formula  space group  system  experiment  theory  remark  magnetization M [Bohr magnetons per atom]
CuNi2Co  P2/m  -2.4% uniaxial strain along [010]  -  PBEsol  -  0.66
VNbO4  P2/m  -  -  PBEsol+U  not the ground state  0.00
IrFe2OsTa4  R-3m  -  -  PBEsol  -  0.43
FeZrSr2O6  Fm-3m  -1.6% uniaxial strain along [110]  -  PBEsol  -  0.20
half-Heusler MnNiSb  F-43m  -  saturation moment per atom = 1.28 μB (C1b)  WC  -  1.33
RhCo  P4/mmm  at 3 GPa  -  PBE  -  0.94
Mn4Ir2O9  P-3c1  -  -  r2SCAN  -  1.07
WVSe4  P-6m2  on the lattice of TaWSe4  -  PBE+D3(BJ)  -  0.15
Mn2Sb  P4/nmm  spins alternating (110) planes  Mn2Sb (P4/nmm): saturation moment per atom = 0.624 μB  PBE  -  0.47
MnTe  P63/mmc  -  -  PBE  not the ground state  2.06
Zn9Pd4Gd11  Cmmm  -  -  PBE+U  -  3.42
CdCl2-type CoCl2  R-3m  -0.8% uniaxial strain along [11-20]  -  vdW-DF-C09  -  1.00
TaFePb2O6  Fm-3m  spins alternating (001) planes  -  HSE06  -  0.00
NiCo2Mn3  P4/mmm  +0.8% biaxial strain in the (001) plane  -  PBE  -  2.15
Cu2NiCo  P3m1  -2.4% biaxial strain in the (0001) plane, other dimensions held  -  LDA  -  0.42
Ni2CoFe  F-43m  -  -  PBE  -  1.37
CrGeO3  R-3  -  -  r2SCAN  -  0.00
VSSe  -  sheet  -  PBEsol  doubtful  0.11
FeGeSi  Ima2  spins alternating (001) planes  -  PBE  -  0.00
Mn2TaB6  P6/mmm  -  -  revTPSS  -  0.38
NiPdCo2  Cmmm  -  -  PBEsol  -  1.13
Cs2Co3HfF12  R-3m  -  -  PBE+U  -  0.17
Co2SiO4  Fd-3m  -1.5% biaxial strain in the (001) plane  -  LDA  -  0.86
TiBr3  -  two-dimensional crystal, +1.5% biaxial strain in its plane  -  LDA  -  0.25